First-principles data

We ran HSE06+D3 on tetragonal Pb₂CsBr₅ [I4/mcm] and found that its mean atomic volume is 32.6 A^3/atom.

When rhombohedral La₂P [R3̄m] is calculated with r²SCAN+rVV10, the mean atomic volume is 34.1 A^3/atom.

When orthorhombic Sr₃KH₃I₄ [Pmm2] is calculated with r²SCAN+rVV10, the mean atomic volume is 28.8 A^3/atom.

We ran r²SCAN+rVV10 on Ti6PdAl [Pm-3] and found that its mean atomic volume is 16.2 A^3/atom.

When K3Ag3Sb2 [R-3m] is calculated with r2SCAN, the mean atomic volume is 31.1 A^3/atom.

When tetragonal Pa₂CN [P4/mmm] is calculated with r2SCAN, the mean atomic volume is 15.8 A^3/atom.

When NaSn2Br5 [P21/m] is calculated with r²SCAN+rVV10, the mean atomic volume is 32.6 A^3/atom.

When orthorhombic BeRbF₃ [Cmc2₁] is calculated with r2SCAN, the mean atomic volume is 16.1 A^3/atom.